Calculated properties

- substitutional magnesium impurity on a host site 3.9 Å below the stepped (10-15) face of ruthenium: rev-vdW-DF2 height of Mg relative to the top atomic plane of the clean surface -3.83 angstrom, shift of Mg from its lattice site 0.05 angstrom, shortest Mg–Ru distance 2.67 angstrom, partial charge on Mg from Bader analysis 1.50 e, maximum displacement of the host atoms 0.11 angstrom